DFT results

formula & symmetry & functional & result \\
\hline
Sn$_2$CoNiLa & P4/nmm & r2SCAN+SOC & net spin moment 0.20 μ_B/atom \\
GaBa$_5$ & P4/mmm & r²SCAN & lattice constant a 4.222 Å; c 18.33 Å; ρ 3.844 g cm⁻³; average nearest-neighbor distance 3.872 Å \\